amorphous InGaZnO$_4$, O atom (bonded to 1 In, 1 Ga and 1 Zn; to 1 In, 1 Ga and 2 Zn without the defect; 2.05 Å from the defect) at an O vacancy (charge 0; the missing O was bonded to 2 In, 1 Ga and 1 Zn; nearest metals In at 1.9 Å, Zn at 2.0 Å, Ga at 2.0 Å, In at 2.1 Å and Zn at 3.3 Å) by LAK on r2SCAN geometries (remark: such values missed their lab check; a learned potential made the glass) → nuclear quadrupole coupling constant C_Q of ¹⁷O 4.72 MHz